First-principles data

formula & symmetry & case & theory & remark & result \\
\hline
MgV5Ru6 & Immm & (001) surface, 18.9 Å film & PBEsol & - & calculated bandgap energy 0.0 eV \\
Pt2B(010) surface & Fddd & 4.3 Å slab & HSE06 & - & calculated bandgap energy 0.0 eV \\
ordered ZnGeTe0.25Se0.75 & P3m1 & - & r²SCAN & - & enthalpy of formation 0.0 eV/atom \\
Al₆Ge₅ & R-3c & substitutional Bi on the Al site, 1 in 24 & TASK & - & calculated maximum bandgap in the neighbourhood of the Fermi energy 0.236 eV; calculated energy gap between occupied and unoccupied states 0.236 eV \\
ordered Sn0.25Ge0.75 & R-3m & neutral antisite germanium on the tin sublattice (Ge_Sn), calculated in a cell of 32 atoms & SCAN+rVV10 & - & density of electronic states g(E) within roughly 0.4 eV on either side of the Fermi level 0.070 states/eV per atom \\
langasite-type Ba3Fe3Si2NbO14 & - & boron-on-silicon substitution (B_Si), 1 out of 4 & r²SCAN+rVV10 & not the ground state & calculated maximum bandgap in the neighbourhood of the Fermi energy 1.494 eV; calculated energy gap between occupied and unoccupied states 0.000 eV \\
MgCuIn4 & I4/mcm & Cd substituting for Mg, 1 in 4 & optB88-vdW & doubtful: it includes the strain energy of another functional's geometry & substitution energy 0.3 eV \\
MgVO3 & Cmcm & gallium-on-vanadium substitution (Ga_V), 1 out of 6 & PBEsol & - & total spin magnetic moment of the cell 4 μ_B; maximum local spin moment 0.646 μ_B \\
Ta5Au(100) surface & Cmmm & 6.9 Å slab & r²SCAN & - & density of electronic states g(E) within roughly 0.2 eV on either side of the Fermi level 0.989 states/eV per atom \\
Ga2NAs(11-20) surface & R3m & 7.2 Å slab & r²SCAN+rVV10 & - & valence band maximum below the vacuum level 5.2 eV \\
YHfCoAs2 & P6_3mc & neutral arsenic vacancy (V_As) (3-fold site), calculated in a cell of 30 atoms & r²SCAN & - & average outward displacement of the defect's nearest neighbors -0.060 Å; largest host-atom relaxation distance 0.073 Å \\
YIr3(100) surface & C2/m & 8.6 Å slab & optPBE-vdW & doubtful: it includes the strain energy of another functional's geometry & E_surf 2.0 J/m² \\